Simulation summary

At the PET-OMat-S (machine-learned potential) level, Ba2Pd4PGe3 in P4mm (remark: without LO-TO splitting) shows a highest zone-center phonon of 252 cm-1.
At the LDA level, PtOTe in P3m1 (remark: doubtful: it includes the strain energy of another functional's geometry) shows a formation energy of -0.37 eV/atom.